formula & space group & case & functional & remark & energy of formation [eV] \\
\hline
Zn$_3$HgCd$_2$S$_6$ & Pm, monoclinic & neutral Hg$_{Cd}$ (site 2 of 2), 24-atom supercell, referenced to the pure elements & DFT-HSE06 & - & 1.07 \\
AlPd$_2$Sr & P6$_3$/mmc, hexagonal & neutral Pd$_{Al}$, 32-atom supercell, referenced to the pure elements & DFT-r2SCAN & doubtful & 1.12 \\
Al$_4$GaB$_3$N$_8$ & Cm, monoclinic & neutral V$_{N}$ (site 2 of 8), 32-atom supercell, referenced to the pure elements & PET-OMat-S (machine-learned potential) & - & 4.00 \\
InPd$_{14}$Mg & P4/mmm, tetragonal & neutral V$_{Pd}$ (site 4 of 5), 32-atom supercell, referenced to the pure elements & SevenNet-0 (machine-learned potential) & - & 0.88 \\
InSb$_5$Te$_9$ & P3m1, trigonal & neutral In$_{Sb}$ (site 3 of 5), 45-atom supercell, referenced to the pure elements & DFT-r2SCAN & doubtful: it includes the strain energy of another functional's geometry & -0.64 \\
NbLi$_3$O$_4$ & Pmn2$_1$, orthorhombic & neutral Li$_{Nb}$, 32-atom supercell, referenced to the pure elements & DFT-HSE06 & - & 12.86 \\
NiPtNb$_2$ & I4/mmm, tetragonal & neutral Nb$_{Ni}$, 36-atom supercell, referenced to the pure elements & r2SCAN+rVV10 & - & 1.20 \\
InBi4Te7 & P-3m1 & neutral Te-on-Bi antisite (site 1 of 2), 36-atom cell, from the pure elements & rVV10 & - & 0.74 \\
GaCd$_2$AgS$_2$Se$_2$ & Pm, monoclinic & neutral V$_{Cd}$ (site 2 of 2), 32-atom supercell, referenced to the pure elements & r2SCAN+D3(BJ) & doubtful: it includes the strain energy of another functional's geometry & 2.25 \\
Ge$_8$S$_3$Se$_5$ & P1, triclinic & neutral S$_{Se}$ (site 3 of 4), 32-atom supercell, referenced to the pure elements & rVV10 & - & -0.33 \\
GeSi$_5$ & C222, orthorhombic & neutral H$_{i}$, Si-rich case, periodic cell with 48 atoms & DFT-r2SCAN & - & 1.66 \\
AgNiS$_4$ & P2/c, monoclinic & neutral S$_{Ni}$, 24-atom supercell, referenced to the pure elements & DFT (LDA) & doubtful: it includes the strain energy of another functional's geometry & 1.23 \\
SnVS$_4$ & P2/c, monoclinic & neutral S$_{Sn}$, 24-atom supercell, referenced to the pure elements & rVV10 & - & 1.68 \\
InBPAs & Pmm2, orthorhombic & neutral P$_{B}$, 32-atom supercell, referenced to the pure elements & r2SCAN+D3(BJ)-ATM+SOC & doubtful: it includes the strain energy of another functional's geometry & 0.43 \\
In$_3$PdRh$_2$Mg$_3$ & P-62m, hexagonal & neutral V$_{In}$, 27-atom supercell, referenced to the pure elements & DFT (LDA) & doubtful: it includes the strain energy of another functional's geometry & 2.21 \\
AuTiZr$_2$ & P4/mmm, tetragonal & neutral V$_{Zr}$, 32-atom supercell, referenced to the pure elements & PET-OMat-S (machine-learned potential) & - & 2.37 \\
Ga4N3P & I-42m & neutral N vacancy (site 2 of 2), 32-atom cell, from the pure elements & WC & doubtful: it includes the strain energy of another functional's geometry & 2.47 \\
AlGa$_6$Sb$_7$ & P1, triclinic & neutral V$_{Ga}$ (site 4 of 6), 28-atom supercell, referenced to the pure elements & DFT-PBEsol & - & 2.02 \\
YAuIn & P31m & neutral Y vacancy, 27-atom cell, from the pure elements & DFT-r2SCAN & - & 3.12 \\
PtRh$_2$Y & C2/m, monoclinic & neutral V$_{Y}$ (16-fold site), 36-atom supercell, referenced to the pure elements & MACE-MPA-0 (machine-learned potential) & - & 4.21 \\
Sn$_4$Cu$_3$Ag$_9$ & Pm, monoclinic & neutral V$_{Ag}$ (site 2 of 9), 32-atom supercell, referenced to the pure elements & r2SCAN+D3(BJ)-ATM & - & 0.45 \\
Pd5Au2Zn2 & C2/m & neutral Pd vacancy (next to 2 Au, 6 Pd and 4 Zn), 36-atom cell, from the pure elements & DFT-HSE06 & doubtful: it includes the strain energy of another functional's geometry & 1.05 \\
Ta7Mo & P2/m & neutral Ta-on-Mo antisite, 32-atom cell, Ta-rich & DFT-HSE06 & doubtful: it includes the strain energy of another functional's geometry & -0.19 \\
In$_2$AgAuNi & P3m1, trigonal & neutral V$_{In}$ (next to 3 Ag, 3 Au, 3 In and 2 Ni), 30-atom supercell, referenced to the pure elements & PET-MAD-S 1.6 (machine-learned potential) & - & 1.13 \\
Cu$_3$KSe$_2$ & C2/m, monoclinic & neutral V$_{Se}$ (4-fold site), 36-atom supercell, referenced to the pure elements & r2SCAN+D4+SOC & doubtful: it includes the strain energy of another functional's geometry & 2.24 \\
Al$_2$Ag$_6$La & P4/mmm, tetragonal & neutral V$_{La}$, 36-atom supercell, referenced to the pure elements & optB88-vdW & doubtful: it includes the strain energy of another functional's geometry & 4.07 \\
Ga6AlAs4Sb3 & P1 & neutral As-on-Sb antisite (site 3 of 3), 28-atom cell, from the pure elements & SevenNet-l3i5+D3(BJ) (machine-learned potential) & - & -0.45 \\
La$_6$CaTe$_8$ & I4/mmm, tetragonal & neutral V$_{La}$, 30-atom supercell, referenced to the pure elements & r2SCAN+SOC & doubtful: it includes the strain energy of another functional's geometry & 2.37 \\
SnNiNb & P6$_3$/mmc, hexagonal & neutral Sn$_{Nb}$, 36-atom supercell, referenced to the pure elements & DFT-PBEsol & - & 0.67 \\
Zn$_3$Sr$_2$O$_5$ & Immm, orthorhombic & neutral V$_{O}$ (site 2 of 3), 50-atom supercell, referenced to the pure elements & DFT-HSE06 & doubtful: it includes the strain energy of another functional's geometry & 4.22 \\
Li2InGaTe4 & I-4 & neutral Li-on-In antisite, 40-atom cell, from the pure elements & DFT-PBEsol & doubtful & 1.18 \\
NpNaCO$_5$ & Pmn2$_1$, orthorhombic & neutral Na$_{i}$, 32-atom supercell, referenced to the pure elements & MACE-MPA-0 (machine-learned potential) & - & -1.63 \\